Simulation summary

* Sc6N5 (space group C2/m, #12), neutral missing N atom (site 3 of 3), 33-atom host supercell, Sc-rich regime: r2SCAN formation energy 0.24 eV
* rhombohedral CrCl3, free-standing 2D crystal, number of layers: 2: mBEEF largest spin moment on one atom 3.008 μB
* CoAgAl (space group I4mm, #107): PBEsol elastic constant C13 126.2 GPa, elastic constant C33 174.0 GPa, elastic constant C44 87.32 GPa, Poisson's ratio (Hill average) 0.310, longitudinal speed of sound in a polycrystal 5.409 km/s, transverse speed of sound in a polycrystal 2.835 km/s
* LaIn6 (space group P4/nbm, #125): MS-PBEl (remark: doubtful) density of states within about 0.4 eV of the Fermi level 0.269 states/eV per atom
* Sc5RuPd4 (space group P4/mmm, #123), (110) surface plane, film thickness 6.9 Å: HSE06 theoretical band gap 0.00 eV
* Cs2PbF6 (space group P-3m1, #164), (11-20) surface plane, film thickness 12.8 Å: r2SCAN+SOC (remark: doubtful: it includes the strain energy of another functional's geometry) surface energy 0.27 J/m2
* Mn3Fe4Co (space group C2/m, #12), neutral missing Mn atom (next to 2 Co, 4 Fe and 2 Mn), 32 atoms per supercell: r2SCAN (remark: doubtful: the cell may not be fully relaxed) mean outward shift of the defect site's first shell of neighbours -0.193 Å, largest shift of a host atom 0.432 Å
* Ti3AlC (space group R-3m, #166), Cr replacing Al, site fraction 1/7: HSE06 density of states within about 0.4 eV of the Fermi level 0.410 states/eV per atom
* Hf3Mn2Pd (space group P4/mmm, #123): HSEsol density of states within about 0.2 eV of the Fermi level 0.171 states/eV per atom
* Sc5ZrP6 (space group C2/m): r2SCAN+SOC theoretical band gap 0.00 eV
* PbSb2O6-type CaSb2O6 (space group P-31m, #162): PBEsol electron effective mass 0.39 m_e
* Li2CaBr4 (space group C2/m), (110) surface, 12.1 Å film: PBEsol theoretical band gap 4.49 eV